RhPCl₂, Te_P in a sheet, site fraction 1/9
functional: HSE06 hybrid DFT
substitution energy: 1.75 eV

(110) Hf₂CrIn surface [P4/mmm], 4.6 Å thick film
functional: PET-OMat-S (machine-learned potential)
surface energy: 1.57 J/m²

BaCaZn [P4/nmm]
functional: DFT (PBEsol)
elastic constant C33: 31.38 GPa
elastic constant C44: 12.65 GPa
Poisson's ratio (Hill average): 0.224
longitudinal speed of sound in a polycrystal: 3.077 km/s
transverse speed of sound in a polycrystal: 1.835 km/s
elastic Debye temperature: 186.7 K

ZrSHCl [R3m], neutral Cl interstitial, 28-atom cell
functional: r2SCAN+D3(BJ)
remark: doubtful: the moment doesn't fit the electron count, so bands are partly filled on this k-mesh
net spin moment of the cell: 0.512 μB
largest spin moment on one atom: 0.102 μB

TiVS₂ [P3̄1m]
functional: r2SCAN meta-GGA
volume: 14.1 Å³ per atom

(101̄0) ZrIrP surface [P6̄2m], 5.5 Å thick film
functional: r2SCAN meta-GGA
surface energy: 2.16 J/m²

InAlTeS₂ [Cm]
functional: r2SCAN+D3(BJ)
bulk modulus: 34 GPa

LaY₂Fe₈Ni [R3m]
functional: MACE-MPA-0 (machine-learned potential)
formation energy: -0.04 eV per atom

In4AlP4Sb [I-4m2], Se substituting for P (next to 4 In), 1 in 12
functional: WC
calculated gap between filled and empty levels: 0.000 eV

Zr₃Pt₂PdZn₃ [P6̄2m]
functional: SOGGA
density of states within about 0.2 eV of the Fermi level: 0.647 states/eV per atom

HfNiGe [Pnma], (010) surface, 5.7 Å film
functional: DFT-LDA
work function: 4.66 eV

RhPd5 [Cmmm], (010) surface, 5.8 Å film
functional: WC
remark: doubtful: it includes the strain energy of another functional's geometry
surface energy: 1.86 J/m²

PdAuAgSn2 [P3m1]
functional: HISS
volume: 20.5 Å³ per atom

ZrGe [Pnma]
functional: r2SCAN meta-GGA
formation energy: -0.88 eV per atom

ordered In₁.₅Al₀.₅O₃ [R3̄], Zn_Al (site 1 of 2), site fraction 1/4
functional: r2SCAN meta-GGA
net spin moment of the cell: 1 μB
largest spin moment on one atom: 0.128 μB

(100) AuAg₂In surface [I4/mmm], 4.1 Å thick film
functional: r2SCAN+SOC
remark: doubtful
density of states within about 0.2 eV of the Fermi level: 0.230 states/eV per atom